Computed values

[r²SCAN] BaSr₂Pt₉ (space group R3̄m): states at the Fermi level per eV per atom of its element (Ba 5d) = 0.15, states at the Fermi level per eV per atom of its element (Sr 4d) = 0.11, states at the Fermi level per eV per atom of its element (Pt 5d) = 0.54
[r2SCAN+rVV10] CsAgSeBr₆ (space group P312): mean Bader basin volume (Cs) = 39.7 Å³, mean Bader basin volume (Ag) = 19.9 Å³, mean Bader basin volume (Se) = 15.9 Å³, mean Bader basin volume (Br) = 37.9 Å³
[r²SCAN] YScRh₂Ga₄ (space group Amm2): formation energy = -0.82 eV per atom
[r²SCAN] Ba₅In₄ (space group C2/m): shear modulus = 10.1 GPa, Young's modulus = 25.9 GPa, Poisson ratio = 0.29, density = 5.09 g/cm³, hydrostatic bulk modulus = 19.6 GPa, universal anisotropy index = 1.7
[r²SCAN] Sc₆BiSb₂Se₃ (space group C2/m): states at Fermi level with spin-orbit coupling = 0.50 per eV per atom
[r²SCAN] Y8Sn5Sb (space group I-4): states at the Fermi level per eV per atom of its element (Y 4d) = 1.04, states at the Fermi level per eV per atom of its element (Sn 5s) = 0.007, states at the Fermi level per eV per atom of its element (Sn 5p) = 0.068, states at the Fermi level per eV per atom of its element (Sb 5s) = 0.007, states at the Fermi level per eV per atom of its element (Sb 5p) = 0.051
[r²SCAN] Hf2WGa2 (space group P4/mbm): mean interband ε2 from 800 to 2500 nm = 25
[r²SCAN] La₂In₈Al (space group P4/mmm): colour CIELAB (L*) = 88, colour CIELAB (a*) = 0.00, colour CIELAB (b*) = 5, colour CIELAB (C*) = 5
[r²SCAN] Au₆ZnBi (space group P4/mmm): states at Fermi level with spin-orbit coupling = 0.35 per eV per atom
[r²SCAN] Mo3S3I (space group R-3): site moments (Mo) = 0.13 μB, site moments (S) = 0.04 μB
[r²SCAN] Tl₂SeO₄ (space group P2₁2₁2₁): field gradient Vzz (Se) = 0.81 ×10²¹ V/m², field gradient's asymmetry (Se) = 0.93
[r²SCAN] Ag₂PbCuF₈ (space group P1̄): energy above hull = 48 meV/atom, cohesive energy = 3.35 eV/atom, density = 6.02 g/cm³, formation energy with spin-orbit coupling = -1.698 eV/atom
[r2SCAN+rVV10] Ba₃Sn₂N₂ (space group P2₁/m): absorption of a small sphere in water (400 to 700 nm) = 12 μm²/μm³, absorption of a small sphere in water (700 to 1350 nm) = 4.4 μm²/μm³
[r²SCAN] CsSr2PaO5 (space group Immm): nearest neighbours (Pa–O) = 2.17 Å, nearest neighbours (Sr–O) = 2.43 Å, nearest neighbours (Cs–O) = 3.25 Å
[r2SCAN+rVV10] C₁₀H₁₀AgF₆N₄PS (space group P2₁2₁2): energy above hull = 210 meV/atom, cohesive energy = 4.71 eV/atom, density = 2.30 g/cm³
[r²SCAN] CaTeF₆ (space group C2/m): mean Bader basin volume (Ca) = 12.1 Å³, mean Bader basin volume (Te) = 13.2 Å³, mean Bader basin volume (F) = 18.1 Å³
[r²SCAN] Y₃Sc₂Sn₃ (space group P6₃/mcm): mean Bader charge (Sc) = 1.39 e, mean Bader charge (Sn) = -2.20 e
[r²SCAN] La₃In₅O₁₂ (space group Ia3̄d): gap slope with pressure = 25.8 meV/GPa, theoretical gap slope with log volume = -3.40 eV, theoretical least direct gap slope with log volume = -3.40 eV, hydrostatic bulk modulus = 132 GPa
[r2SCAN+rVV10] C2H5KN3O3PS2 (space group P-1): electron density of states mass = 6.3 m_e, effective density of conduction states at 300 K = 4e+20 per cm³, distance to the next conduction band = 0.12 eV, hole mass = 11 m_e, hole density of states mass = 8.4 m_e, effective density of valence states at 300 K = 6.1e+20 per cm³
[r2SCAN+rVV10] Tl₂ReCl₆ (space group Fm3̄m): energy above hull = 0.0 meV/atom, cohesive energy = 3.45 eV/atom, density = 5.81 g/cm³, formation energy with spin-orbit coupling = -1.109 eV/atom
[r²SCAN] Zr₂Ni₂GaBi (space group I4̄2d): electrons per atom (filled shells, Zr 4d) = 3.1, band centre from the valence band top (filled shells, Zr 4d) = -1.92 eV, electrons per atom (filled shells, Ni 3d) = 8.8, band centre from the valence band top (filled shells, Ni 3d) = -1.96 eV, electrons per atom (filled shells, Ga 4s) = 1.2, band centre from the valence band top (filled shells, Ga 4s) = -6.26 eV
[r2SCAN+rVV10] ordered KI₀.₂₅Cl₀.₇₅ (space group Cmmm): formation energy = -2.11 eV per atom
[r²SCAN] Ta₂Rh₂Pt (space group C2/m): reflectance (450 nm) = 55 %, reflectance (550 nm) = 56 %, reflectance (633 nm) = 57 %, reflectance (650 nm) = 57 %
[r2SCAN shifted to the HSE06 gap] KZrS₂F (space group P2₁/m): theoretical onset above band gap = 0.25 eV, onset of direct absorption at 10 per μm = 2.91 eV, direct absorption at 589 nm = 0.00 per μm, efficiency of an ideal solar cell 0.5 μm thick by direct absorption = 6.4 %
[r²SCAN] Ag₃Sn₂Ge₃P₆ (space group I4̄3m): electron density of states mass = 0.76 m_e, effective density of conduction states at 300 K = 1.7e+19 per cm³, distance to the next conduction band = 0.20 eV, hole mass = 0.68 m_e, hole density of states mass = 4.2 m_e, effective density of valence states at 300 K = 2.2e+20 per cm³
[r²SCAN] CaAg₆Au₆ (space group Immm): states at the Fermi level = 0.28 per eV per atom
[r²SCAN] Sr2In7Sn (space group P-4m2): permittivity at 633 nm (ε1) = 0.33, permittivity at 633 nm (ε2) = 25
[r2SCAN+rVV10] Y₄BiSb₂As (space group P2/m): states at the Fermi level per eV per atom of its element (As 4p) = 0.060
[r²SCAN] La2RuB10 (space group Pbam): mean Bader basin volume (La) = 18.9 Å³, mean Bader basin volume (Ru) = 15.7 Å³, mean Bader basin volume (B) = 8.8 Å³
[HSE06] K₃Tl₅Br₈ (space group R3̄m): theoretical band gap = 3.23 eV
[r²SCAN] CeRh2Si2 (space group I4/mmm): formation energy = -1.13 eV per atom
[r2SCAN+rVV10] La3YTe6 (space group R-3): electrons per atom (filled shells, La 5d) = 1.8, electrons per atom (filled shells, La 4f) = 0.2, band centre from the valence band top (filled shells, La 4f) = -1.12 eV, electrons per atom (filled shells, Y 4d) = 1.9, electrons per atom (filled shells, Te 5s) = 1.7, band centre from the valence band top (filled shells, Te 5s) = -10.19 eV